Simulation summary

Within RPBE ΔSCF on r2SCAN+rVV10 geometries, a surface Ru atom (bonded to 3 H and 9 Ru, and to C of the adsorbate; 0.4 Å above the adsorbate-free surface's top heavy atom) beside intact adsorbed CF2 on Ru(0001), with a full layer of H in fcc hollows (coverage 0.99 per nm²) (remark: its lab check passed, but had no case like this; at best metastable, as a reacted form is lower; a bond of the surface opens) is found to have a Ru 3d5/2 binding energy (referenced to the Fermi level, calibrated to one measured line) of 280.09 eV and a ΔE_B(Ru 3d5/2) relative to the substrate line of 0.10 eV.